Calculations on the band of the bend of OH bonded to Ga (the lower in wavenumber of 2 such; one mode per cell) at the reacting site after the step O-H* + O-AlMe2* → (O)2AlMe* + CH4 (earlier: AlMe3 monomer binds at O-H and loses Me as CH4) on a-InGaZnO4 surface at a coverage of 6.9 OH/nm² (1.2 nm² per periodic cell) with DFT (PBEsol) (remark: such values missed their lab check in r2SCAN+rVV10; one small patch, and a learned potential made the glass; another conformer than in r2SCAN+rVV10; the product may have lower forms) yield a harmonic wavenumber of 813 cm-1.

Calculations on the band of the N-C stretch of CH3 bonded to N (mixed with the N-C stretch of CH2 bonded to C and N; C-C stretch of CH3 bonded to C; the higher in wavenumber of 2 such; one mode per cell) at the reacting site after the step O-H* + Hf(NEtMe)4 → O-Hf(NEtMe)3* + HNEtMe on dimerized Si(100)-(2×1) slab with one Si–OH and one Si–H bond per dimer (all Si–OH on the same side of the row) (1.2 nm² per periodic cell) with r²SCAN+rVV10 (remark: the product may have lower forms) yield a harmonic wavenumber of 1142 cm-1.